DFT results

Ca₂TaPt₄Ge₃ (space group P4̄m2) by DFT-r2SCAN → mean Bader effective charge Q_B of Ca 1.44 e, mean Bader effective charge Q_B of Ta 1.40 e, mean Bader effective charge Q_B of Pt -1.19 e, mean Bader effective charge Q_B of Ge 0.16 e